Simulation summary

monoclinic hafnium oxide [P2<sub>1</sub>/c], complex formed by an O vacancy and a Sc-on-Hf substitution, charge +2, spin 1/2, on the O site with 3 Hf at a mean 2.08 Å, about C1 symmetry, nucleus: Hf with 6 O at 2.02 to 2.22 Å, 3.61 Å from the atom with the most spin | HSE06 (remark: the isotropic part lacks core polarization) | isotropic component of the ¹⁷⁷Hf hyperfine tensor -2.94 MHz | axial part (A∥ − A<sub>iso</sub>)/2 of the ¹⁷⁷Hf hyperfine tensor 0.22 MHz